formula & symmetry & case & method & remark & result \\
\hline
D022 VPd3 & - & (100) facet, 7.6 Å thin film & BLYP & not the ground state; doubtful & workfunction 4.26 eV \\
ordered MgSe0.5Te0.5 & R3m & (11-20) facet, 15.3 Å thin film & LDA & - & calculated energy gap 2.01 eV \\